First-principles data

B1 Li1 Mn3 O5 in #6 by r2SCAN+U → crystallographic density Dx 3.64 g/cc, decomposition energy ΔEd (compound minus competing phases) 74 meV per atom
PdAs2 in Pa-3 by DFT-r2SCAN → crystallographic density Dx 7.77 g/cc, decomposition energy ΔEd (compound minus competing phases) -101 meV per atom, cohesive energy per atom 3.63 eV atom⁻¹, electronic density of states at the Fermi level N(EF) 0.15 per eV per atom [experiment: density 7.935 g/cm³ (pyrite, 298 K)]